Compound & Space group & System & Theory & Remark & Result & observed \\
\hline
zinc sulphide (ZnS) & P3m1, #156 & - & r2SCAN+D3(BJ) & - & computed smallest direct gap 2.708 eV & ZnS (sphalerite, F-43m): band gap = 3.67 eV \\
AgCuInGaSe4 & I-4 & +2% biaxial strain in the (100) plane & r2SCAN meta-GGA & - & volume 25.0 Å³ per atom & - \\
CdHgMgSe3 & P3m1, #156 & - & PET-OMAD-S (machine-learned potential) & - & lowest optical phonon at the zone centre (negative if imaginary) 16.39 cm⁻¹ & - \\
Ni9Co2Mn & P4/mmm, #123 & - & MEAM (force field) & - & bulk modulus 189 GPa & - \\
Co2MgF6 & P-31m, #162 & - & DFT-LDA & - & largest spin moment on one atom 2.617 μB & - \\
Pt2TiS5Se & Cm, #8 & uniaxial [100] strain of +1.5% & HSE06+D3(BJ) & - & computed band gap 1.36 eV & - \\
Mn2Ni9Sb & P4/mmm & - & r2SCAN meta-GGA & doubtful: it includes the strain energy of another functional's geometry & formation energy -0.17 eV per atom & - \\
Ba4SrO5 & I4/m & - & rigid-ion Morse (force field) & - & shear modulus (Hill average) 30.96 GPa; Young's modulus (Hill average) 79.22 GPa; elastic constant C11 126.7 GPa; elastic constant C12 34.81 GPa; elastic constant C13 18.82 GPa; elastic constant C33 140.6 GPa & - \\
InNi2MnN & P4/mmm, #123 & - & MACE-MPA-0 (machine-learned potential) & - & formation energy -0.16 eV per atom & - \\
In3S4 & P-43m & - & revTPSS & - & computed band gap 0.00 eV & - \\
MoNbTaZrS8 & Pmm2, #25 & - & HSE06+D3(BJ) & - & volume 18.6 Å³ per atom & - \\
In2Bi3Sb & P-6m2 & - & DFT-LDA & doubtful: the k-mesh, or the interpolation on it, may be too coarse & density of states within about 0.2 eV of the Fermi level 0.542 states/eV per atom & - \\
NbZr2Hf2S10 & P3m1, #156 & +1% biaxial (0001) strain at constant perpendicular cell length & HSE06+D3(BJ) & - & density of states within about 0.4 eV of the Fermi level 0.129 states/eV per atom & - \\
AlCr4Mo & F-43m, #216 & - & HSEsol & - & volume 12.2 Å³ per atom & - \\
Y2CI2 & P-3m1, #164 & - & vdW-DF-cx & - & bulk modulus 40 GPa & - \\
wakefieldite (yttrium orthovanadate) & - & - & r2SCAN meta-GGA & - & electron effective mass 1.19 electron masses & - \\